- aqueous-phase reaction SiH₃-SiH₃ + OH⁻ (Si–Si cleavage, Si cluster model), 1 further explicit water, etchant at 1 mol/L, associative path: DLPNO-CCSD(T)/CBS//B3LYP-D4 plus ωB97M-V/SMD solvation (remark: this method missed its lab check; the change with temperature is unreliable; with so few waters the barrier may be far off) log10 of the Eyring rate per bond in s⁻¹ (80 °C, 1 mol/L of etchant) 5.8
- bare zinc-blende ZnS(110), etch step *SH + *SH → *S + H2S(g) (H2S forming from SH and a neighbouring SH; once the site has reacted with 2 HF), 1.22 nm² slab cell: r²SCAN+rVV10 (remark: the saddle covers only a later part of the step; the saddle may be that of another motion) Bader charge of the reacting H atom at the transition state 0.16 e
- reaction CNH* → NH* + C* on Al-terminated D023-ZrAl3(110): RPBE//rev-vdW-DF2 (remark: not checked against measurements) reaction energy (each species adsorbed separately) -1.01 eV
- O interstitial near the amorphous HfO₂/monolayer MoS₂ interface, 0.4 Å into the monolayer MoS2 from interface 1, bonded to 3 Hf at charge +1, bonded to 3 Hf at charge -2: r²SCAN+rVV10 (remark: one site in one model; a metastable level in HSE06; the glass itself may hold the carrier; its depth differs with its charge; the same calculation in HSE06 missed its lab check) transition level above valence band of monolayer MoS2 (-1/-2) 0.42 eV
- cyclo[CH(SiI)CHCHCHCH]* → cyclo[CH(Si)CHCHCHCH]* + I* on the Mo/Si-terminated tetragonal MoSi₂(110) surface: r²SCAN+rVV10//rev-vdW-DF2 (remark: not checked against measurements) reaction energy (each species adsorbed separately) 0.24 eV
- the reaction Al(C2H5)I* → Al(C2H5)* + I* on Al/Cu-terminated θ-CuAl2(101): rev-vdW-DF2 (remark: this method puts whole depositions too far uphill) reaction energy (each species adsorbed separately) -0.13 eV
- amorphous In-Ga-Zn oxide (In:Ga:Zn = 5:1:6), O atom (neighbours Zn at 2.02 Å (which has 4 O), In at 2.05 Å (4 O), In at 2.07 Å (4 O); 2.67 Å from the defect) at an O vacancy (charge +1; the missing O was bonded to 2 In and 2 Zn; nearest metals Zn at 2.1 Å, In at 2.1 Å, Zn at 2.2 Å, In at 2.3 Å and Ga at 3.7 Å): HSE06 on r²SCAN geometries (remark: not checked against measurements; a learned potential made the glass; the structure isn't a minimum in HSE06; it may ionize in a larger cell; this form is never the stable one in HSE06) isotropic ¹⁷O hyperfine coupling -100 MHz, principal ¹⁷O hyperfine value (smallest in size) -79.0 MHz, principal ¹⁷O hyperfine value (middle in size) -80.0 MHz, principal ¹⁷O hyperfine value (largest in size) -142 MHz
- wz-ZnO(101̄0) surface, modified from bare by replacing O with 2 Cl (1.5 nm⁻²), recoil ejection of Zn from the surface, kick along the outward normal to Zn, 2 Zn-O and 2 Zn-Cl bonds to the surface, 2.85 Å below the highest atom, 1.34 nm² cell at 0 K: PBEsol on r²SCAN geometries (remark: not checked against measurements) frozen-atom removal energy (to take neutral Zn far away with every atom frozen) 6.76 eV
- hydrogenated amorphous silicon (a-Si:H) containing 10% hydrogen (H₁₂Si₁₀₈ supercell), reaction Si-H + NH3 → Si-NH2 + H2 of one molecule with one Si-H bond, single Si–H bond (1.5 Å) chosen for a low TS energy, attacked Si with neighbours H at 1.50, Si at 2.32, Si at 2.36, Si at 2.37 Å, leaving H with 1 Si neighbours: transition-state theory on r²SCAN+rVV10 (remark: not checked against measurements; a learned potential made the glass; some cells of the glass have a lower form; may be several orders of magnitude too high; the highest of 2 saddles; no tunnelling or back reaction) log10 of the rate per bond in s⁻¹ (in equilibrium with the gas at 1 bar, 25 °C) -6.8
- stack of MoSe2, WSe2 and WSe2 (bottom to top) in AbA BaB CbC stacking, sites labeled bottom to top, uppercase for anions and lowercase for cations, strained to the same lattice parameter: rev-vdW-DF2 (remark: not checked against measurements; sensitive to the choice of valence shells) interlayer binding energy (per interface) 22.68 meV/Å²
- amorphous Ga-Zn-O with Ga:Zn = 5:1, O atom (bonded to 2 Ga and 1 Zn; 2.89 Å from the defect) at interstitial H (charge +1; as a hydroxyl; nearest metals Ga at 2.3 Å, Ga at 2.8 Å, Ga at 2.9 Å, Zn at 2.9 Å and Ga at 3.1 Å): HSE06 on r²SCAN geometries (remark: such values missed their lab check; a learned potential made the glass) quadrupole coupling C_Q of ¹⁷O -3.16 MHz
- molybdenum (100) (clean starting surface, added nitrogen coverage 1.3 nm⁻²), recoil ejection of MoN from the surface, 8.047 eV outward recoil normal to the surface applied to all of MoN including shared ligands, one trajectory, 9 Mo-Mo and 4 N-Mo bonds to the surface, Mo 0.60 Å below the highest atom, A = 0.79 nm², T = 0 K, fragment tracked as kicked atoms plus retained ligands, lost pieces excluded: r²SCAN molecular dynamics force pulling the departing fragment back (at 15.04 fs) 4.64 eV/Å, force pulling the departing fragment back (at 30.85 fs) 4.40 eV/Å, force pulling the departing fragment back (at 53.29 fs) 0.04 eV/Å, force pulling the departing fragment back (at 75.75 fs) 1.77 eV/Å, force pulling the departing fragment back (at 101.01 fs) 3.94 eV/Å, force pulling the departing fragment back (at 145.92 fs) -2.28 eV/Å
- amorphous Si4O5N2, reaction Si-N + HCl → Si-Cl + H-N of one molecule with one Si-N bond, at one 1.73 Å bond picked as typical, with the attacked Si bonded to 2 O and 2 N, and the leaving N to 3 Si at angles of 123° and 125° to the bond, at the transition state: r²SCAN+rVV10 (remark: a learned potential made the glass; the attacked bond doesn't fully break; a higher saddle may lie on the way) distance from the attacked Si to the leaving N 1.90 Å, distance from the attacked Si to the molecule's Cl 2.62 Å, distance from the molecule's Cl to the transferred H 1.61 Å, distance from the leaving N to the transferred H 1.19 Å
- In₃AlAs₄ [No. 215], Mn atom occupying an Al lattice site (MnAl), atomically ordered alloy: r²SCAN+rVV10 Bader charge of the Mn atom (defect charge 0) 0.95 e, Bader charge of the Mn atom (defect charge -1) 0.95 e
- 3C-SiC [F-43m], B on Si's site next to B on Si's site, 3C polytype, charge -1, spin 1/2, about Cs symmetry, nucleus: Si with 4 C at 1.87 to 1.90 Å, 1.87 Å from the atom with the most spin, mean of 2 alike: HSE06 hybrid DFT (remark: the isotropic part lacks core polarization) principal ²⁹Si hyperfine value (smallest in size) 26.3 MHz, principal ²⁹Si hyperfine value (middle in size) 27.9 MHz, principal ²⁹Si hyperfine value (largest in size) 30.1 MHz
- AlN, B–Mg defect pair (BAl–MgAl), charge 0, spin 1/2, about Cs symmetry, nucleus: Al with 4 N at 1.89 to 1.90 Å, 4.6 Å from the atom with the most spin, mean of 2 alike: DD-PBE0 on HSE06 geometries (remark: the isotropic part lacks core polarization) isotropic ²⁷Al hyperfine coupling a 3.68 MHz, axial ²⁷Al hyperfine coupling b (A∥ = a + 2b) 1.13 MHz